crystal, case, functional, remark, "greatest depth of the Xe (below the host's highest atom, negative above it) [Å]", closest approach of the projectile to any Pt atom [Å], greatest recoil energy of any of the slab's Pt atoms [eV]
clean Pt(111) surface, "one impact of a neutral 6.8 eV Xe atom, incident at 45° from the normal, on a line that passes 0.92 Å from Pt at the top and 1.05 Å from Pt at the top, slab at 0 K", r2SCAN molecular dynamics, "one trajectory, not a mean", -1.95, 2.12, 2.25